Simulation summary

With HSE06 hybrid DFT, we obtain for a (100) slab of tetragonal LaRu₂Ge₂ [I4/mmm] (6.4 Å slab) a density of electronic states g(E) within roughly 0.2 eV on either side of the Fermi level of 0.480 states/eV per atom.
Calculations on a (001) slab of orthorhombic FePd₃Cu [Cmcm] (3.9 Å slab) with DFT (PBEsol) yield a density of electronic states g(E) within roughly 0.2 eV on either side of the Fermi level of 0.926 states/eV per atom, a spin polarization near E_F of -58.60 % and a maximum site-projected spin moment of 3.321 μB.
Calculations on a (112̄0) slab of Zr₂PbC MAX phase (8.4 Å slab) with HSEsol yield a density of electronic states g(E) within roughly 0.2 eV on either side of the Fermi level of 0.396 states/eV per atom.
Calculations on orthorhombic Au₃In₅Sb [Imm2] with DFT-LDA yield a density of electronic states g(E) within roughly 0.2 eV on either side of the Fermi level of 0.328 states/eV per atom.
With r²SCAN+D3(BJ)-ATM, we obtain for a 2D slab of monoclinic NbTi₂Mo₂S₁₀ [Cm] (1 layer thick) a density of electronic states g(E) within roughly 0.2 eV on either side of the Fermi level of 0.490 states/eV per atom.
With DFT-LDA, we obtain for a film with its surfaces parallel to the (001) planes of TiRh (thickness ~8 Å, Ir replacing the outermost Rh atoms) a density of electronic states g(E) within roughly 0.2 eV on either side of the Fermi level of 0.805 states/eV per atom.
Calculations on a (001) slab of tetragonal RuRh₂ [I4/mmm] (5.7 Å slab) with DFT-LDA yield a density of electronic states g(E) within roughly 0.2 eV on either side of the Fermi level of 1.327 states/eV per atom.
With HSE06 hybrid DFT, we obtain for a (112̄0) slab of trigonal BaSbAs [P3m1] (9.6 Å slab) a density of electronic states g(E) within roughly 0.2 eV on either side of the Fermi level of 0.333 states/eV per atom.
With DFT (PBEsol), we obtain for a (112̄0) slab of rhombohedral BaIrNiZn [R3m] (4.3 Å slab) a density of electronic states g(E) within roughly 0.2 eV on either side of the Fermi level of 0.730 states/eV per atom.
Calculations on a (010) slab of orthorhombic PtAg [Pmmn] (9.4 Å slab) with HSEsol+SOC (remark: doubtful: the cells may differ in a second way, such as a distortion that only some of them made, so their differences needn't come from the stated change) yield a density of electronic states g(E) within roughly 0.2 eV on either side of the Fermi level of 0.419 states/eV per atom.
With HSE06 hybrid DFT, we obtain for tetragonal ZrTa₂Al₄ [I4/mmm] a density of electronic states g(E) within roughly 0.2 eV on either side of the Fermi level of 0.222 states/eV per atom.
Calculations on trigonal W₂C (ditungsten carbide) [P3̄1m] with HSE06 hybrid DFT yield a density of electronic states g(E) within roughly 0.2 eV on either side of the Fermi level of 0.455 states/eV per atom.
With r²SCAN+SOC, we obtain for a (110) slab of tetragonal Ir₄Rh [I4/m] (8.5 Å slab) a density of electronic states g(E) within roughly 0.2 eV on either side of the Fermi level of 1.258 states/eV per atom.
Calculations on Ba2InPbP [P21/m] with BEEF-vdW yield a density of electronic states g(E) within roughly 0.2 eV on either side of the Fermi level of 0.134 states/eV per atom.
With HSE06 hybrid DFT, we obtain for a (110) slab of cubic Ba₂GaSn₆ [Fm3̄m] (7.2 Å slab) (remark: doubtful) a density of electronic states g(E) within roughly 0.2 eV on either side of the Fermi level of 0.472 states/eV per atom.
With HSE12s, we obtain for a film with its surfaces parallel to the (001) planes of Ta₂W₃ (roughly 8 Å in thickness, a {100} face of the cubic parent, outermost tungsten substituted with molybdenum) a density of electronic states g(E) within roughly 0.2 eV on either side of the Fermi level of 1.343 states/eV per atom.